Compound, Space group, Functional, Average volume per atom [Å³ per atom]
cubic IrSb2, Fm-3m, WC, 22.2
orthorhombic Mg2Rh3In, Cmmm, HSE, 15.3